Calculations on orthorhombic HfN$_{6}$Nb$_{2}$Ti$_{2}$Zr (space group Amm2) with SevenNet-l3i5 (machine-learned potential) yield a ΔH$_{f}$ of -1.47 eV per atom.
With HSE06, we obtain for tetragonal MoNiW$_{2}$ (space group P4/mmm) a ΔH$_{f}$ of 0.30 eV per atom.